Calculated properties

Within r²SCAN shifted to the HSE06 gap, CuPO₃ (R3̄) is found to have a refractive index at long wavelengths of 1.65, an electronic permittivity of 2.72, a refractive index at 589 nm of 1.68, a birefringence at long wavelengths of 0.041, a birefringence at 589 nm of 0.043 and a Abbe number of 27.
LaYPdSe₃ (P2₁/m) was studied in r²SCAN shifted to the HSE06 gap, where its refractive index at long wavelengths equals 3.09, its electronic permittivity equals 9.57, its refractive index at 589 nm equals 3.44, its birefringence at long wavelengths equals 0.051, its birefringence at 589 nm equals 0.487 and its onset of direct absorption at 1 per μm equals 0.88 eV.
Within r²SCAN shifted to the HSE06 gap, Cu₂F₅ (P1̄) is found to have a refractive index at long wavelengths of 3.27, an electronic permittivity of 10.7, a refractive index at 589 nm of 2.14, a birefringence at long wavelengths of 1.741, a birefringence at 589 nm of 0.485 and an onset of direct absorption at 1 per μm of 0.61 eV.
tetragonal KMnF₃ (I4/mcm) was studied in r²SCAN+U shifted to the HSE06 gap, where its refractive index at long wavelengths equals 1.47, its electronic permittivity equals 2.17, its refractive index at 589 nm equals 1.48, its birefringence at long wavelengths equals 0.002, its birefringence at 589 nm equals 0.002 and its Abbe number equals 75. In the lab, KMnF3 (Pm-3m) shows a refractive index of 1.447 (at 589 nm). In the lab, KMnF3 (cubic perovskite, Pm-3m) shows an electronic permittivity of 2.1.
Within r²SCAN shifted to the HSE06 gap, K4Ge2O[B4O8(OH)]2 (C2/c) is found to have a refractive index at long wavelengths of 1.57, an electronic permittivity of 2.45, a refractive index at 589 nm of 1.58, a birefringence at long wavelengths of 0.038, a birefringence at 589 nm of 0.039 and a Abbe number of 77.
Within r²SCAN+U shifted to the HSE06 gap, Sr2BiNiO6 (I4/m) is found to have a refractive index at long wavelengths of 2.66, an electronic permittivity of 7.07, a refractive index at 589 nm of 3.25, a birefringence at long wavelengths of 0.092, a birefringence at 589 nm of 1.034 and an onset of direct absorption at 1 per μm of 1.79 eV.
Within r²SCAN shifted to the HSE06 gap, cubic YOF (F-43m) is found to have a refractive index at long wavelengths of 1.78, an electronic permittivity of 3.16, a refractive index at 589 nm of 1.80, a Abbe number of 59, an onset of direct absorption at 1 per μm of 7.57 eV and a theoretical onset above band gap of 0.03 eV. Measurements on YOF (orthorhombic) find a refractive index of 1.76 (at 589 nm).
NaCa₂AcS₄ (P2/m) was studied in r²SCAN+rVV10 shifted to the HSE06 gap, where its refractive index at long wavelengths equals 2.16, its electronic permittivity equals 4.68, its refractive index at 589 nm equals 2.26, its birefringence at long wavelengths equals 0.047, its birefringence at 589 nm equals 0.052 and its onset of direct absorption at 1 per μm equals 3.58 eV.
Within r²SCAN+rVV10 shifted to the HSE06 gap, Ba₅Sb₂ (C2/c) is found to have a refractive index at long wavelengths of 4.74, an electronic permittivity of 22.4, a refractive index at 589 nm of 3.09, a birefringence at long wavelengths of 0.320, a birefringence at 589 nm of 0.460 and an onset of direct absorption at 1 per μm of 0.20 eV.
Ag₃In₂(AsO₄)₃ (C2/c) was studied in r²SCAN shifted to the HSE06 gap, where its refractive index at long wavelengths equals 1.91, its electronic permittivity equals 3.64, its refractive index at 589 nm equals 1.97, its birefringence at long wavelengths equals 0.041, its birefringence at 589 nm equals 0.054 and its onset of direct absorption at 1 per μm equals 2.70 eV.
CsAcZnO₃ (P2₁/m) was studied in r²SCAN shifted to the HSE06 gap, where its refractive index at long wavelengths equals 1.80, its electronic permittivity equals 3.25, its refractive index at 589 nm equals 1.84, its birefringence at long wavelengths equals 0.078, its birefringence at 589 nm equals 0.086 and its Abbe number equals 30.
Tl3PuSb2S6 (P-1) was studied in r²SCAN+rVV10 shifted to the HSE06 gap, where its refractive index at long wavelengths equals 2.97, its electronic permittivity equals 8.82, its refractive index at 589 nm equals 3.34, its birefringence at long wavelengths equals 0.096, its birefringence at 589 nm equals 0.158 and its onset of direct absorption at 1 per μm equals 2.23 eV.
Within r²SCAN shifted to the HSE06 gap, Li3TcO4 (Pmmn) is found to have a refractive index at long wavelengths of 2.10, an electronic permittivity of 4.40, a refractive index at 589 nm of 2.23, a birefringence at long wavelengths of 0.315, a birefringence at 589 nm of 0.530 and a Abbe number of 8.2.
Ag₂InGaTe₄ (I4̄) was studied in r²SCAN+rVV10 shifted to the HSE06 gap, where its refractive index at long wavelengths equals 3.02, its electronic permittivity equals 9.12, its refractive index at 589 nm equals 3.66, its birefringence at long wavelengths equals 0.002, its birefringence at 589 nm equals 0.001 and its onset of direct absorption at 1 per μm equals 1.25 eV.
Within r²SCAN+rVV10 shifted to the HSE06 gap, C₁₅H₉BrClN₂O₃Re (P1̄) is found to have a refractive index at long wavelengths of 1.99, an electronic permittivity of 3.95, a refractive index at 589 nm of 2.13, a birefringence at long wavelengths of 0.410, a birefringence at 589 nm of 0.579 and an onset of direct absorption at 1 per μm of 2.67 eV.
NaBa4Al2B8O18Cl3 (P42nm) was studied in r²SCAN shifted to the HSE06 gap, where its refractive index at long wavelengths equals 1.66, its electronic permittivity equals 2.76, its refractive index at 589 nm equals 1.68, its birefringence at long wavelengths equals 0.012, its birefringence at 589 nm equals 0.012 and its Abbe number equals 62.
C18H24CuN2O12 (P-1) was studied in r²SCAN+rVV10 shifted to the HSE06 gap, where its refractive index at long wavelengths equals 1.73, its electronic permittivity equals 2.98, its refractive index at 589 nm equals 1.78, its birefringence at long wavelengths equals 0.439, its birefringence at 589 nm equals 0.511 and its Abbe number equals 19.
Within r²SCAN+rVV10 shifted to the HSE06 gap, C₂₀H₂₂AuF₆N₂O₆Sb (P1̄) is found to have a refractive index at long wavelengths of 1.73, an electronic permittivity of 2.99, a refractive index at 589 nm of 1.79, a birefringence at long wavelengths of 0.467, a birefringence at 589 nm of 0.562 and a Abbe number of 15.
Within r²SCAN shifted to the HSE06 gap, BaPa2O6 (P-3m1) is found to have a refractive index at long wavelengths of 2.11, an electronic permittivity of 4.46, a refractive index at 589 nm of 2.16, a birefringence at long wavelengths of 0.084, a birefringence at 589 nm of 0.083 and a Abbe number of 30.
CsRb₂SbCl₆ (R3) was studied in r²SCAN+rVV10 shifted to the HSE06 gap, where its refractive index at long wavelengths equals 1.73, its electronic permittivity equals 3.01, its refractive index at 589 nm equals 1.78, its birefringence at long wavelengths equals 0.022, its birefringence at 589 nm equals 0.025 and its Abbe number equals 20.
Within r²SCAN+U+rVV10 shifted to the HSE06 gap, CsBaCo2Br8 (P-1) is found to have a refractive index at long wavelengths of 1.94, an electronic permittivity of 3.76, a refractive index at 589 nm of 1.88, a birefringence at long wavelengths of 0.230, a birefringence at 589 nm of 0.550 and an onset of direct absorption at 1 per μm of 1.15 eV.
Within r²SCAN shifted to the HSE06 gap, Re4Si7 (Cm) is found to have a refractive index at long wavelengths of 4.17, an electronic permittivity of 17.4, a refractive index at 589 nm of 4.73, a birefringence at long wavelengths of 0.386, a birefringence at 589 nm of 1.437 and an onset of direct absorption at 1 per μm of 0.99 eV.
Within r²SCAN+rVV10 shifted to the HSE06 gap, C9H7BN10 (P-1) is found to have a refractive index at long wavelengths of 1.89, an electronic permittivity of 3.56, a refractive index at 589 nm of 1.96, a birefringence at long wavelengths of 0.146, a birefringence at 589 nm of 0.190 and a Abbe number of 16.
Al₂O₃ (P2/c) was studied in r²SCAN shifted to the HSE06 gap, where its refractive index at long wavelengths equals 1.68, its electronic permittivity equals 2.84, its refractive index at 589 nm equals 1.70, its birefringence at long wavelengths equals 0.008, its birefringence at 589 nm equals 0.008 and its Abbe number equals 83. Measurements on Al2O3 (phase not stated) find an electronic permittivity of 3.13 (square of refractive index). Measurements on Al2O3 (sapphire, R-3c) find a refractive index of 1.768 (single crystal, at 587.6 nm) and a size of the birefringence of 0.0081 (single crystal, at 600 nm).
Within r²SCAN shifted to the HSE06 gap, KMg₆(P₃O₁₀)(P₂O₇)₂ (P2₁/m) is found to have a refractive index at long wavelengths of 1.60, an electronic permittivity of 2.56, a refractive index at 589 nm of 1.61, a birefringence at long wavelengths of 0.009, a birefringence at 589 nm of 0.010 and a Abbe number of 89.
Within r²SCAN+rVV10 shifted to the HSE06 gap, Ba₃P₂Se₈ (P2₁/c) is found to have a refractive index at long wavelengths of 2.45, an electronic permittivity of 6.01, a refractive index at 589 nm of 2.65, a birefringence at long wavelengths of 0.086, a birefringence at 589 nm of 0.118 and an onset of direct absorption at 1 per μm of 2.57 eV.
Within r²SCAN shifted to the HSE06 gap, K2C5O9N8 (P-1) is found to have a refractive index at long wavelengths of 1.81, an electronic permittivity of 3.29, a refractive index at 589 nm of 1.89, a birefringence at long wavelengths of 0.289, a birefringence at 589 nm of 0.315 and a Abbe number of 14.
Within r²SCAN shifted to the HSE06 gap, LiAgCl₂ (P4̄m2) is found to have a refractive index at long wavelengths of 1.72, an electronic permittivity of 2.95, a refractive index at 589 nm of 1.74, a birefringence at long wavelengths of 0.024, a birefringence at 589 nm of 0.026 and a Abbe number of 37.
Within r²SCAN+rVV10 shifted to the HSE06 gap, K2TbDySe4 (P2/m) is found to have a refractive index at long wavelengths of 2.29, an electronic permittivity of 5.23, a refractive index at 589 nm of 2.43, a birefringence at long wavelengths of 0.127, a birefringence at 589 nm of 0.176 and an onset of direct absorption at 1 per μm of 3.46 eV.
Within r²SCAN shifted to the HSE06 gap, AgCrS₂ (R3m) is found to have a refractive index at long wavelengths of 2.90, an electronic permittivity of 8.42, a refractive index at 589 nm of 3.30, a birefringence at long wavelengths of 0.077, a birefringence at 589 nm of 0.089 and an onset of direct absorption at 1 per μm of 2.57 eV.
Within r²SCAN shifted to the HSE06 gap, CsEr2Cu3S5 (Cmcm) is found to have a refractive index at long wavelengths of 2.56, an electronic permittivity of 6.57, a refractive index at 589 nm of 2.78, a birefringence at long wavelengths of 0.068, a birefringence at 589 nm of 0.105 and an onset of direct absorption at 1 per μm of 2.82 eV.
BiCoO(PO₄) (P2₁/c) was studied in r²SCAN+U shifted to the HSE06 gap, where its refractive index at long wavelengths equals 1.94, its electronic permittivity equals 3.75, its refractive index at 589 nm equals 1.98, its birefringence at long wavelengths equals 0.040, its birefringence at 589 nm equals 0.044 and its Abbe number equals 34.